Simulation summary

| crystal | symmetry | system | method | result |
|---|---|---|---|---|
| Ge$_{7}$C | #6 | Al$_{\mathrm{Ge}}$ center (site 3 of 7), sublattice concentration 1/28 | r2SCAN | substitution energy -0.26 eV |
| Cs2AuP | Cmcm | - | TASK | electron effective mass 0.43 m0 |